Formula  Case  Functional  Remark  Initial-state O 1s core-level binding energy shift relative to the O average in the defect-free film [eV]  Initial-state oxygen 1s core-electron binding energy minus that of the same atom without the defect [eV]
amorphous phase of In-Ga-Zn-O with 1:3:2 cation stoichiometry  O atom (bonded to 1 In, 1 Ga and 1 Zn; 2.98 Å from the defect) at an O vacancy (charge +2; the missing O was bonded to 3 Ga; nearest metals Ga at 2.3 Å, Ga at 2.6 Å, Ga at 2.8 Å, Ga at 2.8 Å and Zn at 2.9 Å)  r2SCAN meta-GGA  not checked against measurements; a learned potential made the glass; without the cell's charged background, about 0.2 eV higher per unit of positive charge; with the core hole its sign may differ  0.12  0.23